Calculated properties

[r2SCAN+rVV10] Ba3PS (P3m1): G = 9 GPa, Young's modulus = 24 GPa
[r²SCAN] K2Sb4O11 (R-3c): G = 68 GPa, Young's modulus = 179 GPa
[r²SCAN] PdTe2 (Pa-3): G = 24 GPa, Young's modulus = 65 GPa
[r²SCAN] Zn3Be4O7 (P21): G = 96 GPa, Young's modulus = 246 GPa